intermediate in the aqueous cleavage of the Si-O bond of Si(OH)2-O in the ring Si(OH)2O(SiH2O)3 (a cluster model of SiO2) by water (helped by NH3), 3 further explicit waters, etchant at 1 mol/L, associative path; at this point: adduct by ωB97M-V/SMD//B3LYP-D4 -> Si-O Wiberg bond order (bond to the leaving group) 0.54, IAO net charge q(Si) of the central atom 1.86 e, intrinsic atomic orbital (IAO) charge of the departing oxygen -1.02 e
ScF₃(100) surface at a six-coordinate site, ligand transfer F* + AlCl(CH3)2 → CH3* + AlFCl(CH3), which hands CH3 to a top Sc atom (originally bonded to 6 F), 1.62 nm² cell by transition-state theory on rev-vdW-DF2//r2SCAN+rVV10 (remark: r2SCAN+rVV10 missed its lab check on barriers; a higher saddle may lie on the way; the products lie above the transition state) -> log10 of the barrier-crossing rate constant in s⁻¹ from the initial state, 150 °C 5.4, log10 of the barrier-crossing rate constant in s⁻¹ from the initial state, 250 °C 6.7, log10 of the barrier-crossing rate constant in s⁻¹ from the initial state, 350 °C 7.7
theta-Al2O3 (space group C2/m), Mg on Al's site next to Mg on Al's site, charge +1, spin 3/2, on the Al site with 4 O at a mean 1.77 Å and the Al site with 6 O at a mean 1.93 Å, about C1 symmetry, nucleus: Al with 6 O at 1.88 to 1.93 Å, 1.88 Å from the atom with the most spin by PBEsol on HSE06 geometries -> aluminum-27 nuclear quadrupole coupling eQV_zz/h 2.44 MHz, integrated spin magnetization in the atom's Voronoi volume -0.005 electrons
non-crystalline In–Ga–Zn oxide with [In]:[Ga]:[Zn] = 10:1:1, O atom (bonded to 4 In; 3.43 Å from the defect) at an O vacancy (charge +2; the missing O was bonded to 3 In; nearest metals In at 1.8 Å, In at 2.4 Å, In at 2.5 Å, In at 3.2 Å and In at 3.3 Å) by r2SCAN (remark: such values missed their lab check; a learned potential made the glass) -> ¹⁷O quadrupolar coupling constant C_Q -2.08 MHz, EFG tensor asymmetry 0.59
interstitial H in amorphous In2O3 (in cells of 150 atoms), mean over samples by DD-PBE0 + transition-state theory with r2SCAN prefactors (remark: a learned potential made the glass; the activation energy is too high, to judge by measurements on In-Ga-Zn oxides) -> log10 D (cm²/s) at 100 °C, EF at the CBM, with trapping in charge state -1 -18.5, log10 D (cm²/s) at 200 °C, EF at the CBM, with trapping in charge state -1 -14.9, log10 D (cm²/s) at 300 °C, EF at the CBM, with trapping in charge state -1 -12.5, log10 D (cm²/s) at 400 °C, EF at the CBM, with trapping in charge state -1 -10.9
(101) surface of α-cristobalite SiO₂ with 4.9 Q³ silanols per nm², reaction Ta-O-H* + AlMe3 → Ta-O-AlMe2* + CH4 (next cycle's ligand exchange; following O-H* + TaCl5 → O-TaCl4* + HCl and then O-TaCl4* + H2O → O-TaCl3(OH)* + HCl and then O-TaCl3(OH)* + H2O → O-TaCl2(OH)2* + HCl and then O-TaCl2(OH)2* + H2O → O-TaCl(OH)3* + HCl and then O-TaCl(OH)3* + H2O → O-Ta(OH)4* + HCl; the grafted Ta is bonded to one O and one OH of the surface), 1.63 nm² cell by HSE06-D3(BJ)//r2SCAN+rVV10 (remark: r2SCAN+rVV10 missed its lab check on barriers) -> Ea (from the adsorbed state) 0.78 eV, ΔE‡ relative to separated reactants -0.71 eV, back-reaction barrier from the surface-bound products 2.03 eV
gas-phase dissociation CrCp(NH2)⁺ → Cr(NH2)⁺ + Cp by ωB97M-V//ωB97X-D3(BJ) (remark: not checked against measurements) -> dissociation energy at 0 K 3.82 eV
bare silicon (100) with p(2×2) dimer buckling, one impact of a neutral 50 eV Ar atom, incident at 55° from the normal, on a line that passes 1.52 Å from Si 0.7 Å below the top and 1.34 Å from Si 1.4 Å below the top, slab at 0 K, depths below the host's highest atom, negative above it by r2SCAN molecular dynamics (remark: one trajectory, not a mean) -> projectile–nearest-atom separation at 0.8 fs 3.82 angstrom, projectile–nearest-atom separation at 5 fs 3.50 angstrom, projectile–nearest-atom separation at 9.2 fs 3.28 angstrom, projectile–nearest-atom separation at 13.4 fs 3.18 angstrom, projectile–nearest-atom separation at 17.6 fs 3.22 angstrom, projectile–nearest-atom separation at 21.8 fs 2.89 angstrom